DFT results

compound & symmetry & case & method & remark & result \\
\hline
chalcopyrite CdGeP$_2$ & I-42d & - & PET-MAD-S 1.6 (machine-learned potential) & without LO-TO splitting & ω$_{max}$(Γ) 374 1/cm \\
Pb3SiGe4 & Pmm2 & - & HSE06 hybrid DFT & - & calculated VBM–CBM gap 0.0 eV \\
MgLa2GeO6 & R-3 & - & r2SCAN+D3(BJ) & - & lowest zone-center optical phonon frequency (negative if imaginary) 42.96 1/cm; direction-averaged optical dielectric constant 4.386; polarization-averaged long-wavelength refractive index 2.094; birefringence Δn (n$_e$ − n$_o$) -0.039 \\
SnTaNbO$_6$ & Cm & under biaxial strain of +0.5% in the (001) plane & SevenNet-l3i5 (machine-learned potential) & without LO-TO splitting & ω$_{max}$(Γ) 794 1/cm \\